First-principles data

| Formula | Case | Theory | Remark | Result |
|---|---|---|---|---|
| gaseous TeO2(OH) | name: hydroxodioxotellurium | binary-encounter-Bethe (BEB) theory on G0W0 levels//ωB97X-D3(BJ) | not checked against measurements | Maxwellian EII rate coefficient at kT_e = 2 eV 1.3e-16 m³/s; Maxwellian EII rate coefficient at kT_e = 3 eV 1.3e-15 m³/s; Maxwellian EII rate coefficient at kT_e = 5 eV 9.9e-15 m³/s; Maxwellian EII rate coefficient at kT_e = 10 eV 5.6e-14 m³/s |
| amorphous Al2O3 with 7.2 OH per nm² | C atom (in a molecule with no bond to the surface; bonded to 3 H and C) of intact adsorbed Pt(MeCp)Me3, coverage 0.90 per nm² | r²SCAN ΔSCF on r²SCAN+rVV10 geometries | not checked against measurements; one small patch, and a learned potential made the glass; the surface is metastable, as it has a lower form | core-level C 1s binding-energy shift (relative to C bonded to 3 H and C in gaseous Pt(MeCp)Me3) -1.18 eV; initial-state part of the C 1s shift (relative to C bonded to 3 H and C in gaseous Pt(MeCp)Me3) -0.45 eV; final-state (screening) part of the C 1s shift (relative to C bonded to 3 H and C in gaseous Pt(MeCp)Me3) -0.73 eV |